Computed values

| crystal | system | functional | remark | result |
|---|---|---|---|---|
| α-cristobalite SiO2(101) with 4.9 single silanols per nm² | reaction O-MoCl4* + MeOH → O-MoCl3(OMe)* + HCl (co-reactant's ligand exchange; following O-H* + MoCl5 → O-MoCl4* + HCl; the grafted Mo is bonded to one O of the surface), 1.63 nm² cell | transition-state theory on HSE06-D3(BJ)//r2SCAN+rVV10 with a CCSD(T) cluster correction | r2SCAN+rVV10 missed its lab check on barriers; the products lie above the transition state; the saddle may be that of another motion | log k (base 10, s⁻¹) referenced to the adsorbed state, T = 400 °C 6.8 |
| β-Si3N4(0001) surface with 6.0 OH and 6.0 NH groups per nm² | - | r2SCAN ΔSCF on r2SCAN+rVV10 geometries | its lab check passed, but had no case like this; the surface is metastable, as it has a lower form | vacuum-referenced Si 2p3/2 XPS binding energy of the interior component at a depth of roughly 4 Å (calibrated to a single measured peak) 107.09 eV; vacuum-referenced N 1s XPS binding energy of the interior component at a depth of roughly 4 Å (calibrated to a single measured peak) 402.82 eV |
| isolated neutral In–Sn atom pair | lowest electronic state found, head-on collision, vs. center-of-mass energy | scalar-relativistic Hartree-Fock | not checked against measurements | r_min(E = 1 eV) 2.229 Å; r_min(E = 3 eV) 2.083 Å; r_min(E = 10 eV) 1.815 Å; r_min(E = 30 eV) 1.533 Å; r_min(E = 100 eV) 1.244 Å; r_min(E = 300 eV) 0.993 Å |
| bare α-Al2O3(0001) | surface Al atom (bonded to 3 O, and to N of the adsorbate; 0.3 Å above the adsorbate-free surface's top heavy atom) beside intact adsorbed N2H4, coverage 0.73 per nm² | PBEsol ΔSCF on r2SCAN+rVV10 geometries | - | Al 2p3/2 chemical shift referenced to the substrate's own Al 2p3/2 line -0.27 eV |
| amorphous In-Zn-O with In:Zn = 1:5 | O atom (bonded to 2 In and 1 Zn; 3.31 Å from the defect) at an O vacancy holding one H (charge +1; as H on metal; the missing O was bonded to 3 In; nearest metals In at 2.1 Å, In at 2.2 Å, In at 2.9 Å, In at 3.5 Å and Zn at 3.6 Å) | r2SCAN | not checked against measurements; a learned potential made the glass; without the cell's charged background, about 0.2 eV higher per unit of positive charge; with the core hole its sign may differ | O 1s binding energy shift in the initial-state approximation, relative to the O mean in the pristine film -0.13 eV; ΔEB(O 1s, initial state) with respect to the same site in the defect-free cell 0.24 eV |
| gaseous trimethylaluminium dimer (Al2Me6) | Al atom (bonded to 4 C; one of 2 alike), one molecule in free space | RPBE ΔSCF on r2SCAN+rVV10 geometries | its lab check passed, but lacked some of these elements; its calibration, in a metal, may not carry over | binding energy Eb of the aluminum 2p3/2 level with respect to the vacuum level on a scale anchored to one measured peak 78.87 eV |
| O interstitial defect in a low-density amorphous InGaZnO4 network (5.53 g cm⁻³) | at a site where it rests at charge 0 as a peroxide ion, with O bonded to Ga at 1.91 Å, Zn at 2.02 Å, and O bonded to Zn at 1.90 Å, In at 2.20 Å, Fermi level at the conduction band minimum, against ½O2 | HISS | a learned potential made the glass; not checked against measurements, and a related check on crystals missed; a single hole may be bound too weakly; one site in one model; includes a lasting rearrangement of the glass; a lower form of another sort isn't counted | energy required to form the defect in charge state -1 0.02 eV |
| AlN(10-10), with one NH2 on each top Al and one H on each top N | surface N atom (bonded to 2 H and Al, and to Al of the adsorbate; donating 2 H bonds to N; level with the adsorbate-free surface's top heavy atom) beside the adsorbed product of the step N-AlEt2* + NH3 → N-AlEt(NH2)* + C2H6 (earlier: AlEt3 monomer binds at N-H and loses Et as C2H6), coverage 1.08 per nm² | r2SCAN ΔSCF on r2SCAN+rVV10 geometries | its lab check passed, but had no case like this; the product may have lower forms | N 1s binding energy (referenced to the vacuum level of the adsorbate-free surface, calibrated to one measured line) 402.65 eV; N 1s chemical shift referenced to the substrate's own N 1s line 1.78 eV; initial-state contribution to the N 1s core-level shift relative to the substrate peak 0.75 eV; relaxation contribution to the N 1s chemical shift with respect to the substrate peak 1.03 eV |